- Hf₃Ti₂CN₄ (No. 160): MACE-MPA-0 (machine-learned potential) formation energy -1.65 eV per atom
- Sn₂PtS₂Se₄ (No. 8), 2D sheet, 1-layer-thick film: PET-OMat-S+D3(BJ) (machine-learned potential) formation energy -0.33 eV per atom
- Ru₃TiAl₂ (No. 164): MS2 (remark: doubtful: it includes the strain energy of another functional's geometry) formation energy -0.76 eV per atom
- CdMgZn2Se2Te2 (Cmm2): r2SCAN (remark: doubtful: it includes the strain energy of another functional's geometry) formation energy -0.79 eV per atom